formula, symmetry, case, functional, ³³S quadrupolar coupling constant C_Q [MHz], Voronoi spin population of the atom [electrons]
4H-SiC, P63mc, "S on C's site next to Ti on Si's site, 4H polytype, charge 0, spin 1, on the quasi-cubic site of C and the quasi-cubic site of Si, about C3v symmetry, nucleus: S with 3 Si at 2.16 to 2.17 Å and 1 Ti at 2.31 Å, part of the defect, 2.31 Å from the atom with the most spin", PBEsol on HSE06 geometries, 8.35, 0.121